First-principles data

K₂NaN₃H₆ (P4₂/m) was studied in DFT (r2SCAN), where its elastic constant (C11) equals 31.6 GPa, its elastic constant (C12) equals 11.6 GPa, its elastic constant (C13) equals 12.2 GPa, its elastic constant (C33) equals 27.1 GPa, its elastic constant (C44) equals 9.8 GPa and its elastic constant (C66) equals 10.9 GPa. PdRhYLa (Amm2) was studied in DFT (r2SCAN), where its elastic constant (C11) equals 108 GPa, its elastic constant (C12) equals 78.7 GPa, its elastic constant (C13) equals 86.6 GPa, its elastic constant (C22) equals 100 GPa, its elastic constant (C23) equals 53.8 GPa and its elastic constant (C33) equals 126 GPa. Within r2SCAN+rVV10, C₇H₈N₂O₃S (P1̄) is found to have an elastic constant (C45) of -1.7 GPa, an elastic constant (C46) of 0.6 GPa and an elastic constant (C56) of 2.8 GPa. alpha-V₂Cu₃O₈ was studied in DFT (r2SCAN), where its elastic constant (C11) equals 153 GPa, its elastic constant (C12) equals 57.1 GPa, its elastic constant (C13) equals 77.2 GPa, its elastic constant (C22) equals 83.6 GPa, its elastic constant (C23) equals 50.5 GPa and its elastic constant (C33) equals 157 GPa. PdFeLa₂O₆ (C2/m) was studied in r2SCAN+U, where its elastic constant (C46) equals -25.3 GPa. Within DFT (r2SCAN), Cr2Mn3C2 (C2/c) is found to have an elastic constant (C44) of 142 GPa, an elastic constant (C55) of 120 GPa, an elastic constant (C66) of 37.5 GPa, an elastic constant (C15) of -8.6 GPa, an elastic constant (C25) of 8.7 GPa and an elastic constant (C35) of -0.1 GPa. Within r2SCAN+rVV10, SbCl₃F₂ (I4̄) is found to have an elastic constant (C11) of 19.3 GPa, an elastic constant (C12) of 10.0 GPa, an elastic constant (C13) of 3.0 GPa, an elastic constant (C33) of 29.2 GPa, an elastic constant (C44) of 3.8 GPa and an elastic constant (C66) of 6.8 GPa. CuAg₂LaF₈ (P1̄) was studied in DFT (r2SCAN), where its elastic constant (C11) equals 103 GPa, its elastic constant (C12) equals 53.5 GPa, its elastic constant (C13) equals 56.3 GPa, its elastic constant (C22) equals 92.2 GPa, its elastic constant (C23) equals 59.5 GPa and its elastic constant (C33) equals 89.5 GPa. Within DFT (r2SCAN), Sm-type Gd is found to have an elastic constant (C11) of 79.8 GPa, an elastic constant (C12) of 25.7 GPa, an elastic constant (C13) of 15.1 GPa, an elastic constant (C33) of 73.9 GPa, an elastic constant (C44) of 20.3 GPa and an elastic constant (C14) of 3.4 GPa. PtIrSi₄ (I4₁/amd) was studied in DFT (r2SCAN), where its elastic constant (C11) equals 211 GPa, its elastic constant (C12) equals 170 GPa, its elastic constant (C13) equals 171 GPa, its elastic constant (C33) equals 211 GPa, its elastic constant (C44) equals 58.8 GPa and its elastic constant (C66) equals 56.5 GPa. Within r2SCAN+U, CrTiF6 (P-1) is found to have an elastic constant (C24) of -27.8 GPa, an elastic constant (C25) of -3.8 GPa, an elastic constant (C26) of 4.0 GPa, an elastic constant (C34) of 2.0 GPa, an elastic constant (C35) of 3.2 GPa and an elastic constant (C36) of 2.6 GPa. Within r2SCAN+rVV10, CoSbSe₃ (Pnma) is found to have an elastic constant (C11) of 64.4 GPa, an elastic constant (C12) of 37.3 GPa, an elastic constant (C13) of 32.4 GPa, an elastic constant (C22) of 142 GPa, an elastic constant (C23) of 26.8 GPa and an elastic constant (C33) of 73.3 GPa. Within DFT (r2SCAN), Sc4RhIn (F-43m) is found to have an elastic constant (C11) of 135 GPa, an elastic constant (C12) of 53.3 GPa and an elastic constant (C44) of 35.0 GPa. Within DFT (r2SCAN), GaV₃ (P4/mmm) is found to have an elastic constant (C11) of 252 GPa, an elastic constant (C12) of 23.3 GPa, an elastic constant (C13) of 105 GPa, an elastic constant (C33) of 206 GPa, an elastic constant (C44) of 128 GPa and an elastic constant (C66) of 56.2 GPa. Within DFT (r2SCAN), Sm3AgSiS7 (P63) is found to have an elastic constant (C11) of 122 GPa, an elastic constant (C12) of 41.3 GPa, an elastic constant (C13) of 52.9 GPa, an elastic constant (C33) of 125 GPa and an elastic constant (C44) of 36.9 GPa. InAg₆F₁₂ (R3̄) was studied in DFT (r2SCAN), where its elastic constant (C15) equals -1.6 GPa. Al₂PdNi₃Ti₂ (P4̄m2) was studied in DFT (r2SCAN), where its elastic constant (C11) equals 271 GPa, its elastic constant (C12) equals 106 GPa, its elastic constant (C13) equals 159 GPa, its elastic constant (C33) equals 218 GPa, its elastic constant (C44) equals 79.6 GPa and its elastic constant (C66) equals 35.5 GPa. Within DFT (r2SCAN), Sn₇YLa₂ (Cmmm) is found to have an elastic constant (C44) of 26.6 GPa, an elastic constant (C55) of 52.6 GPa and an elastic constant (C66) of 32.0 GPa. Mn2CoSi (Pmmm) was studied in DFT (r2SCAN), where its elastic constant (C11) equals 177 GPa, its elastic constant (C12) equals 120 GPa, its elastic constant (C13) equals 75.9 GPa, its elastic constant (C22) equals 289 GPa, its elastic constant (C23) equals 30.4 GPa and its elastic constant (C33) equals 273 GPa. InPd₆Te₂ (P6̄2m) was studied in DFT (r2SCAN), where its elastic constant (C11) equals 166 GPa, its elastic constant (C12) equals 126 GPa, its elastic constant (C13) equals 116 GPa, its elastic constant (C33) equals 120 GPa and its elastic constant (C44) equals 18.2 GPa. Sn₂MgY (P4/mmm) was studied in DFT (r2SCAN), where its elastic constant (C11) equals 77.2 GPa, its elastic constant (C12) equals 54.1 GPa, its elastic constant (C13) equals 43.1 GPa, its elastic constant (C33) equals 113 GPa, its elastic constant (C44) equals 24.2 GPa and its elastic constant (C66) equals 33.6 GPa. Within DFT (r2SCAN), La₈Ge₅P (I4̄) is found to have an elastic constant (C16) of -1.9 GPa. Within r2SCAN+rVV10, C10H22Cl6Ga2Se2 (P-1) is found to have an elastic constant (C44) of 7.9 GPa, an elastic constant (C55) of 4.9 GPa, an elastic constant (C66) of 7.5 GPa, an elastic constant (C14) of 1.1 GPa, an elastic constant (C15) of -2.6 GPa and an elastic constant (C16) of -3.1 GPa. C₃H₂K₂O₅ (P2₁/c) was studied in r2SCAN+rVV10, where its elastic constant (C11) equals 48.7 GPa, its elastic constant (C12) equals 24.0 GPa, its elastic constant (C13) equals 21.4 GPa, its elastic constant (C22) equals 57.2 GPa, its elastic constant (C23) equals 19.3 GPa and its elastic constant (C33) equals 40.5 GPa.